Calculated properties

We ran DFT-PBEsol on ZrV2NbN4 (P4/mmm) (remark: not the ground state) and found that its aggregate shear-wave velocity V<sub>S</sub> is 4.659 km/s and its Debye temperature (elastic) is 716.6 K.